{"compound": "Al(C2H5)3 adsorbed on Al-terminated RuAl(100) precovered with 1.9 chd per nm²", "system": "1.61 nm² cell, chd: 1,3-cyclohexadiene", "method": "r2SCAN+rVV10//rev-vdW-DF2", "remark": "the same calculation in rev-vdW-DF2 missed its lab check on clean surfaces", "ΔE_ads (negative for stable adsorption) [eV]": -1.94}
{"compound": "product complex of the gas-phase ligand exchange Ti(N(CH3)2)4 + AlI3 → Ti(N(CH3)2)3I + Al(N(CH3)2)I2", "system": "singlet", "method": "ωB97X-D3(BJ)", "separation of the aluminum and nitrogen atoms between which the reaction forms a bond [angstrom]": 1.89, "MBO of the Al–N bond that forms in the reaction": 0.75}
{"compound": "3C-SiC (F-43m) with V on 1.56% of the Si sites (7.6×10²⁰ cm⁻³)", "system": "periodic array of neutral dopants, at the undoped r2SCAN lattice, site symmetry -42m, no spin-orbit coupling", "method": "r²SCAN", "remark": "not checked against measurements; another form is close in energy, and other methods may prefer it", "calculated ε̄_d(maj) − EV of the in-gap V d level, majority spin [eV]": 1.22, "calculated majority-spin in-gap V d level, bottom relative to E_VBM [eV]": 1.15, "calculated E_top(V d, majority spin, in gap) − E_VBM [eV]": 1.28, "electron filling of the spin-majority V d-derived gap level [%]": 100, "fraction on V of the majority-spin V d level in the gap [%]": 82}
{"compound": "amorphous In-Zn-O with In:Zn = 1:5", "system": "Zn atom (bonded to 4 O; 2.59 Å from the defect) at interstitial H (charge -1; as a hydroxyl; nearest metals Zn at 2.5 Å, Zn at 2.6 Å, Zn at 2.6 Å, Zn at 2.7 Å and In at 2.7 Å)", "method": "r²SCAN", "remark": "such values missed their lab check; a learned potential made the glass; it may ionize in a larger cell; metals trap two of the electrons, and in HSE06 such forms are almost never as stable as charge +1; includes a lasting rearrangement of the glass", "nuclear quadrupole coupling constant C_Q of ⁶⁷Zn [MHz]": 20.0, "EFG asymmetry parameter η": 0.60}
{"compound": "gaseous MoCl4(OMe)", "system": "name: tetrachloro(methoxo)molybdenum", "method": "binary-encounter-Bethe (BEB) theory on Hartree-Fock orbitals with an ωB97M-V threshold", "remark": "not checked against measurements; its ionization threshold is unsure", "electron-impact TICS at 10 eV [Å²]": 0.0634}
{"compound": "reaction Rh(C2H4)2(Cp)* → Rh(C2H4)2* + (Cp)* on Rh(211) precovered with 1.7 (Cp) per nm²", "system": "1.78 nm² cell", "method": "rev-vdW-DF2", "remark": "this method missed its lab check on clean surfaces' barriers; the layer rearranges into a higher form than its reference, and a lower one may exist; an adsorbate's ring lies on the surface, and has nearly left its metal; an adsorbed state may be short-lived; the saddle has no imaginary mode on a rigid slab; the search may have missed a lower arrangement of the layer; the saddle is mainly another motion than the bond's breaking", "reaction barrier measured from the adsorbed reactant [eV]": 0.24}
{"compound": "cubic ordered Ga0.75Al0.25P", "space_group": "P-43m, #215", "system": "Li(Al), an ordered alloy, in the growth that favours it most, with chemical potentials relative to the elements of -1.19 eV for Li and -1.38 eV for Al", "method": "r2SCAN with HSE06 band edges + a polaron self-interaction correction", "remark": "not converged with the cell's size; not checked against measurements", "defect formation energy at the valence band maximum (q = -1) [eV]": 3.04}
{"compound": "Au-for-W substitution in amorphous Ni55W45", "system": "mean over sites", "method": "r²SCAN", "remark": "not checked against measurements; a learned potential made the glass; only 1 site gave a value", "site-substitution energy against elemental bulk Au and W [eV]": 0.81}
{"compound": "InGaZnO4 (amorphous, low density, 4.75 g/cm³)", "system": "O atom (neighbours In at 2.08 Å (which has 5 O), In at 2.16 Å (6 O), In at 2.17 Å (5 O)), defect-free, quenched sample 5, 1 eV broadening, energy scale calibrated to ZnO's measured peak", "method": "r2SCAN with half a core hole", "remark": "not checked against measurements; a learned potential made the glass", "O K-edge absorption cross section at the 1st of 2 peaks [Mb]": 0.99, "cross section at the 2nd of 2 maxima in the O K-edge NEXAFS [Mb]": 0.78}
{"compound": "zinc-blende CdTe", "space_group": "F-43m", "system": "P on Te's site next to a vacancy of Te, in the lowest form on its migration path", "method": "GGA-PBEsol", "remark": "not checked against measurements", "defect relaxation volume in charge state +1 at EF = E_VBM [Å^3]": 9.7, "defect relaxation volume in charge state +1 at EF = E_CBM [Å^3]": 21.0}
{"compound": "amorphous In-Ga-Zn-O (In:Ga:Zn = 1:4:1)", "system": "O atom (bonded to 3 Ga at 1.86 to 1.92 Å), defect-free, quenched sample 3", "method": "r²SCAN", "remark": "such values missed their lab check; a learned potential made the glass", "¹⁷O QCC (C_Q) [MHz]": 5.92, "EFG asymmetry parameter η": 0.48}
{"compound": "gaseous SeOF3", "system": "name: trifluorooxoselenium", "method": "ωB97M-V//ωB97X-D3(BJ)", "proportion of F 2p character in the vertically ionised molecular orbital [%]": 41, "proportion of O 2p character in the vertically ionised molecular orbital [%]": 21}
{"compound": "am-Ga2O3", "system": "O atom (bonded to 3 Ga at 1.89 to 1.97 Å), defect-free, quenched sample 6", "method": "HSE06 on r2SCAN geometries", "remark": "such values missed their lab check; a learned potential made the glass", "¹⁷O QCC (C_Q) [MHz]": 4.88}
{"compound": "dissociation of adsorbed H2O into adsorbed OH and H on (CH3)3CN-precovered Mo(321) (3.0 (CH3)3CN per nm²)", "system": "1.67 nm² cell", "method": "harmonic transition-state theory on optB88-vdW//rev-vdW-DF2", "remark": "the same calculation in rev-vdW-DF2 missed its lab check on clean surfaces' barriers; the layer has a lower arrangement that the search missed; counts from the reactant's rearranged layer; the top may be too high, as its layer is in a higher form than the reactant's; the search may have missed a lower arrangement of the layer; any barrier to entering the layer is left out", "common logarithm of the reaction probability per surface collision from the gas phase at 300 °C, layer blocking not included": 0.0}
{"compound": "a Si vacancy near the interface of Si4O5N2 on Si(001)", "system": "7.7 Å into the Si from interface 1, at a site bonded to 4 Si", "method": "HSE06", "remark": "one site in one model; a nearby site is lower; a lower state of another sort isn't counted; a broken-symmetry spin state; this method missed its lab check", "spacing of the (q/q−1) and (q+1/q) charge transition levels, U_eff = ε(q/q−1) − ε(q+1/q), at q = +1 [eV]": 0.26, "spacing of the (q/q−1) and (q+1/q) charge transition levels, U_eff = ε(q/q−1) − ε(q+1/q), at q = 0 [eV]": 0.63}
{"compound": "hexagonal molybdenum carbide (MoC)", "space_group": "P-6m2, #187", "system": "vanadium diffusion by exchange with a vacancy, on Mo's site, paired with a vacancy of Mo", "method": "r²SCAN", "remark": "not checked against measurements; activation energies built on it missed their lab check", "activation energy for migration within the (001) plane [eV]": 2.85, "upper bound on the barrier to 3D long-range migration, Em [eV]": 3.33, "highest saddle-point energy for solute jumps, relative to the most stable solute–vacancy pair [eV]": 2.26}
{"compound": "bixbyite In2O3", "system": "Os(In), charge +1, spin 1, on the In site with 6 O at a mean 2.18 Å, about Ci symmetry, nucleus: In with 6 O at 2.13 to 2.24 Å, 3.36 Å from the atom with the most spin, mean of 2 alike", "method": "r2SCAN on HSE06 geometries", "CQ(¹¹⁵In) [MHz]": 132, "Voronoi spin population of the atom [electrons]": 0.000}
{"compound": "bare w-ZnO(10-10)", "system": "surface Zn atom (bonded to 3 O, and to F of the adsorbate; 0.2 Å above the adsorbate-free surface's top heavy atom; one of 2 alike) beside reacted ClF3 (split into ClF2 (on O and Zn) and F (on Zn)), coverage 0.75 per nm²", "method": "PBEsol ΔSCF on r2SCAN+rVV10 geometries", "remark": "its lab check passed, but had no case like this; its calibration, in a metal, may not carry over; other products may be lower", "Zn 2p3/2 BE (vs. E_vac of the adsorbate-free surface, one-point calibration to experiment) [eV]": 1026.78}
{"compound": "thermal ALD cycle TiF4 → purge → (CH3)2NNH2 → purge for TiN on the N/Ti-terminated (100) surface of TiN", "system": "doses: 10 Pa for 2 s then 100 Pa for 10 s, with 5 s purges", "method": "a mean-field microkinetic model on RPBE//rev-vdW-DF2 (worse than guessing on published processes)", "remark": "this model missed its lab check; the model lacks some of a nitride's states, so a lack of growth may be false; no growth of TiN; that may be false, as this functional puts deposition too far uphill", "net GPC (N, 400 °C) [atoms/nm²]": 0.00, "net GPC (Ti, 400 °C) [atoms/nm²]": 0.00}
{"compound": "hydroxylated monoclinic HfO2(-111) slab carrying 2.3 bridging and 2.3 terminal OH groups per square nanometer", "system": "band of the O-H stretch of hydrogen-bonded OH bonded to two Hf (the higher in wavenumber of 2 such; one mode per cell) at the reacting site after the step O-H* + Si2Cl6 → O-Si(SiCl3)Cl2* + HCl (SiCl3 = trichlorosilyl), 1.3 nm² cell", "method": "r2SCAN+rVV10", "remark": "not checked against measurements; the product may have lower forms", "IIR per cell (E ⊥ surface) [km/mol]": 51}
{"compound": "MgO", "space_group": "Fm-3m", "system": "Cu on Mg's site, net spin 1 μB at charge 0 and 0 μB at charge -1", "method": "r²SCAN", "remark": "such values missed their lab check", "Franck–Condon shift dFC in charge state 0, from the geometry of charge state -1 [eV]": 1.28, "Huang–Rhys factor S for relaxation in charge state 0 from the geometry of charge state -1": 18, "ħΩ (charge 0, 0/-1 configuration coordinate) [meV]": 63, "Franck–Condon shift dFC in charge state -1, from the geometry of charge state 0 [eV]": 1.31, "Huang–Rhys factor S for relaxation in charge state -1 from the geometry of charge state 0": 19, "ħΩ (charge -1, 0/-1 configuration coordinate) [meV]": 63}
{"compound": "4H-SiC(0001) surface with every top-layer Si capped by one H, after 12.2 H per nm² are exchanged for Cl", "system": "removal of one surface atom as SiCl4(g), 0.98 nm² cell", "method": "rev-vdW-DF2//r2SCAN+rVV10", "remark": "not checked against measurements; a rebuilt layer, which a real surface needn't reach; an upper bound; on the hexagonally stacked one of this polytype's two terraces", "E_rem, lowest value among the sites found, any ligands sourced from the surface [eV]": 5.97}
{"compound": "oxygen vacancy with 2 incorporated hydrogen atoms near the interface of amorphous SiO2 on amorphous InGaZnO4", "system": "5.6 Å into the amorphous SiO2 from interface 2", "method": "HISS", "remark": "one site in one model; shallow levels aren't counted; the passivant doesn't stay bonded at the defect; includes a wider rearrangement of the stack; its depth differs with its charge", "thermodynamically stable charge state with EF at the valence band maximum of amorphous InGaZnO4 [e]": 4, "defect charge state with the Fermi level at the conduction band edge of amorphous InGaZnO4 [e]": 0.00}
{"compound": "a bilayer of GaSe-type GaInS2 (S-Ga-In-S from the bottom) on ZrS2 with its upper layer shifted 7/12 of the cell's long diagonal from AbC CbbC stacking", "system": "sites lettered from the bottom, anions in capitals, strained to a common lattice, AbC AccA is at 1/3", "method": "r2SCAN+rVV10", "remark": "not checked against measurements", "energy relative to AbC AccA stacking [meV per unit cell]": 16.42, "distance from the top atomic plane of the lower layer to the bottom atomic plane of the upper layer [angstrom]": 3.173, "electrostatic potential step Δφ across the slab (vacuum above minus below) [mV]": -417.8}
{"compound": "initially bare (110)-oriented rutile SnO2 after replacement of 0.8 × 10¹⁴ O atoms/cm² with 2 Br per atom removed", "system": "1.29 nm² cell", "method": "HSE06//r2SCAN+rVV10", "remark": "sensitive to the slab's thickness", "Ev of the slab's upper half relative to E_vac [eV]": -7.89, "E_LUMO − E_vac for the upper half of the slab [eV]": -6.25}
{"compound": "bixbyite Y2O3", "system": "N(O)–Si(Y) center, charge +3, spin 1/2, on the Y site with 6 O at a mean 2.28 Å, about C1 symmetry, nucleus: N with 1 O at 1.38 Å, 1 Si at 1.81 Å and 1 Y at 2.48 Å, part of the defect and with the most spin", "method": "HSE06", "a_iso(¹⁴N) [MHz]": 32.8, "¹⁴N dipolar HFCC A_dip (A∥ = A_iso + 2A_dip) [MHz]": 38.7, "¹⁴N NQCC [MHz]": -5.47, "EFG asymmetry parameter η": 0.75, "Voronoi spin population of the atom [electrons]": 0.739, "s-orbital spin population in the atom's PAW sphere [electrons]": 0.021}
{"compound": "carbon-doped InAlP2 (P-4m2) containing 3.4×10²⁰ cm⁻³ of substitutional C_In (3.12% of that sublattice)", "system": "ordered alloy, periodic array of neutral dopants, at the undoped r2SCAN lattice, site symmetry m", "method": "r²SCAN", "remark": "not checked against measurements; another form is close in energy, and other methods may prefer it", "mean Δa/a0 (free cell) [%]": -0.308, "Δc/c upon cell relaxation [%]": -0.344, "lattice strain ε⊥c for an unconstrained cell [%]": -0.291, "dopant lattice expansion coefficient β = (Δa/a)/N [Å^3]": -9.07, "calculated energy gap change attributable purely to doping-induced lattice strain [eV]": -0.014}
{"compound": "gaseous singlet CoH(C2H5)I(PF3)3", "method": "ωB97X-D3(BJ)", "remark": "a species has a lower, rearranged form; a species is a high-lying singlet, not what would really form", "permanent dipole moment [D]": 2.83}
{"compound": "Si-Si bond cleavage in SiF3-SiH2SiH3 (a cluster model of silicon) by HF2⁻ in aqueous solution", "system": "3 further explicit waters, etchant at 1 mol/L, associative path", "method": "r2SCAN-D4/SMD//B3LYP-D4", "remark": "this method missed its lab check; no saddle was found, so a constrained structure stands in for it", "first transition-state free energy referenced to the reactants at infinite separation (silicon–fluorine bond formation, 25 °C) [kJ mol⁻¹]": 24.9}
{"compound": "diamond (C)", "system": "N(C), net spin 1 μB at charge 0 and 0 μB at charge -1", "method": "HISS", "remark": "such values missed their lab check", "vertical optical emission energy, conduction band to defect, charge 0 before capture [eV]": 0.54, "vertical excitation energy from the defect level to the CBM, initial charge state -1 [eV]": 1.26, "Eem for hole capture at q = -1 (vertical, if radiative) [eV]": 4.76, "vertical hole photoionization energy of the defect in charge state 0 [eV]": 5.48}
{"compound": "the aqueous cleavage of the Si-N bond of SiCl(OH)2-NHSiH3 (a cluster model of nitride with leftover Cl) by HF2⁻ with NH4⁺", "system": "3 further explicit waters, etchant at 1 mol/L, its parts already together, associative path", "method": "LC-ωPBE-D3(BJ)/SMD//B3LYP-D4", "remark": "this method missed its lab check; ωB97M-V's Si-N barriers are far below those from measured etch rates", "largest free energy barrier at 25 °C measured from the reactants or any preceding minimum [kJ mol⁻¹]": 47.3, "decadic logarithm of the Eyring–Polanyi rate per bond in s⁻¹ at 25 °C with the pre-formed etchant complex at 1 mol dm⁻³": 4.5}
{"compound": "monoclinic HfO2(001) between TaN(001) electrodes", "system": "Ta atom (bonded to 1 H at 1.91 Å, 5 N at 2.08 to 2.48 Å and 1 Ta at 2.84 Å; bonded to the added H; in the electrode's outer plane) at interstitial H (1.8 Å into the monoclinic HfO2(001) from the electrode's outer plane) in a stack", "method": "r²SCAN", "remark": "one small model of the interface; the stack has a lower, rebuilt form", "Bader atomic charge QB(Ta) in the electronic ground state [e]": 1.80}